[HISS] O vacancy with added H near the amorphous HfO2/amorphous SiO2 interface, 1.2 Å into the amorphous HfO2 from interface 1 (remark: one site in one model; includes a wider rearrangement of the stack; its rebonding leaves an atom further out short of a bond; its depth differs with its charge; the same calculation in HSE06 missed its lab check): ε(+1/-1) − E_VBM, a-HfO2 = 5.26 eV